Fe₃Pt₁₃ (Amm2, #38) was studied in r2SCAN, where its magnetic moment equals 0.95 μB per atom.
Ba₂CuRh (P6₃/mmc, #194) was studied in r2SCAN+rVV10, where its magnetic moment equals 0.00 μB per atom.
Within r2SCAN, hexagonal Mn₅Si₃ is found to have a magnetic moment of 1.75 μB per atom.
Within r2SCAN+rVV10, AlCuSe₄Sn (I-4, #82) is found to have a magnetic moment of 0.00 μB per atom.
Within r2SCAN+rVV10, S₈Sb₁₄Te₁₃ (R-3, #148) is found to have a magnetic moment of 0.00 μB per atom.
MgWO4 (Cmmm) was studied in r2SCAN, where its magnetic moment equals 0.00 μB per atom.
Within r2SCAN, BaInNbO₆Sr (F-43m, #216) is found to have a magnetic moment of 0.00 μB per atom.
Within PBEsol, NiAs-type titanium arsenide is found to have a magnetic moment of 0.00 μB per atom.
Ag₂CdSe₂SiTe₂ (Fmm2, #42) was studied in r2SCAN+rVV10, where its magnetic moment equals 0.00 μB per atom.
Within PBEsol, Ga₃PdSr (Cmcm, #63) is found to have a magnetic moment of 0.00 μB per atom.
Within r2SCAN, actinium(III) oxide (P-3m1, #164) is found to have a magnetic moment of 0.00 μB per atom.
FeNbSi₂ (Pbam, #55) was studied in r2SCAN, where its magnetic moment equals 0.00 μB per atom.
Cu5Si (R32) was studied in r2SCAN, where its magnetic moment equals 0.00 μB per atom.
Cu₂HgO₄ (I4₁/a, #88) was studied in r2SCAN+rVV10, where its magnetic moment equals 0.00 μB per atom.
InNOZn (Pca2₁, #29) was studied in r2SCAN, where its magnetic moment equals 0.00 μB per atom.
Al₂Li₃Mg₄ (P-3m1, #164) was studied in r2SCAN, where its magnetic moment equals 0.00 μB per atom.
Within r2SCAN, Al₃CaPt (I4mm, #107) is found to have a magnetic moment of 0.00 μB per atom.
Within r2SCAN, Ni₈PSi₂ (C2/m, #12) is found to have a magnetic moment of 0.00 μB per atom.
Within r2SCAN+rVV10, Ag₂KNbSe₄ (Ama2, #40) is found to have a magnetic moment of 0.00 μB per atom.
Within r2SCAN, InN₂Zr₃ (P-6m2, #187) is found to have a magnetic moment of 0.00 μB per atom.
Within r2SCAN, Bi₃OSr₅ (Pnma, #62) is found to have a magnetic moment of 0.00 μB per atom.
Within r2SCAN, BRh₃U (Pm-3m, #221) is found to have a magnetic moment of 0.43 μB per atom.
Ga₃SiY₃ (Imm2, #44) was studied in r2SCAN (remark: the magnetic order is undecided), where its magnetic moment equals 0.11 μB per atom.
Within r2SCAN, BaAgZn (P63/mmc) is found to have a magnetic moment of 0.00 μB per atom.